First-principles data

trigonal NiRbAsF6 (space group P3, No. 143), on the lattice of RbNiSbF6 by DFT-LDA → largest local magnetic moment (spin contribution) 1.644 Bohr magnetons
tetragonal MnK2Cl4Br2 (space group I4/mmm, No. 139), +2.4% biaxial strain in the (001) plane, other dimensions held by r2SCAN+SOC → largest local magnetic moment (spin contribution) 3.142 Bohr magnetons, largest orbital moment magnitude on any atom 0.004 Bohr magnetons